Simulation summary

- triclinic C$_{6}$H$_{16}$N$_{2}$O$_{7}$P$_{2}$Zn [P-1]: r²SCAN+rVV10 electrons per atom (filled shells, C 2p) 3.0, band centre from the valence band top (filled shells, C 2p) -5.10 eV, electrons per atom (filled shells, P 3p) 1.3, band centre from the valence band top (filled shells, P 3p) -4.87 eV, electrons per atom (filled shells, O 2p) 5.1, band centre from the valence band top (filled shells, O 2p) -2.61 eV
- Zr3Ir2CuZnAl2 [Amm2]: r2SCAN electrons per atom (filled shells, Zn 3d) 9.9, band centre from the Fermi level (filled shells, Zn 3d) -7.29 eV, electrons per atom (filled shells, Al 3p) 2.5, band centre from the Fermi level (filled shells, Al 3p) -3.15 eV
- hexagonal Sc$_{2}$In [P6$_{3}$/mmc]: r2SCAN electrons per atom (filled shells, Sc 3d) 1.8, band centre from the Fermi level (filled shells, Sc 3d) -1.21 eV, electrons per atom (filled shells, In 5s) 1.2, band centre from the Fermi level (filled shells, In 5s) -5.87 eV, electrons per atom (filled shells, In 5p) 2.9, band centre from the Fermi level (filled shells, In 5p) -1.87 eV
- monoclinic KSi$_{2}$O$_{4}$(OH) [C2/m]: r2SCAN electrons per atom (filled shells, K 3p) 6.0, band centre from the valence band top (filled shells, K 3p) -10.76 eV, electrons per atom (filled shells, H 1s) 0.4, band centre from the valence band top (filled shells, H 1s) -6.06 eV, electrons per atom (filled shells, Si 3p) 0.9, band centre from the valence band top (filled shells, Si 3p) -4.66 eV